Simulation summary

Q: What does ωB97X-D3(BJ) give for gaseous Pd(OAc)2⁻ (doublet, anion of: bis(acetato)palladium)?
A: The minimum Pd–O distance between central atom and ligand is 2.302 angstrom, the longest Pd–O distance from the central atom to a ligand is 2.317 angstrom, the smallest O–Pd–O bond angle is 57 deg and the largest ∠O–Pd–O is 180 deg.